First-principles data

ZnGa3As4 (space group P-43m) by DFT (PBEsol) => direction-averaged CLTE (PBEsol, full QHA, T = 300 K) 7.1 ppm/°C, proportion of the expansion from γ > 0 modes offset by γ < 0 modes at 300 K in PBEsol 22 %
Y3Tc (space group Pnma) by DFT (PBEsol) => direction-averaged CLTE (PBEsol, full QHA, T = 300 K) 8.9 ppm/°C, proportion of the expansion from γ > 0 modes offset by γ < 0 modes at 300 K in PBEsol 0.0 %
Y4PtGa12 (space group Im-3m) by DFT (PBEsol) => direction-averaged CLTE (PBEsol, full QHA, T = 300 K) 16.1 ppm/°C, proportion of the expansion from γ > 0 modes offset by γ < 0 modes at 300 K in PBEsol 0.0 %, mismatch between the PBEsol mean linear thermal expansion coefficient at 300 K and 21 × 10⁻⁶ K⁻¹ 6.2 ppm/°C
B1 HoSb by DFT (PBEsol) => direction-averaged CLTE (PBEsol, full QHA, T = 300 K) 10.6 ppm/°C
AlSiCN (space group P3m1) by DFT (PBEsol) => direction-averaged CLTE (PBEsol, full QHA, T = 300 K) 2.9 ppm/°C, proportion of the expansion from γ > 0 modes offset by γ < 0 modes at 300 K in PBEsol 0.0 %
TiRh6Ir3 (space group C2/m) by DFT (PBEsol) => direction-averaged CLTE (PBEsol, full QHA, T = 300 K) 8.1 ppm/°C, proportion of the expansion from γ > 0 modes offset by γ < 0 modes at 300 K in PBEsol 0.0 %, mismatch of mean α_L(300–1000 K) with 8 × 10⁻⁶ K⁻¹ (DFT-PBEsol) 0.2 ppm/°C
Th3Si2 (space group P4/mbm) by PBEsol, fully quasi-harmonic => direction-averaged CLTE (PBEsol, full QHA, T = 300 K) 7.7 ppm/°C
Zr2BN (space group Cmcm) by PBEsol, fully quasi-harmonic => direction-averaged CLTE (PBEsol, full QHA, T = 300 K) 5.6 ppm/°C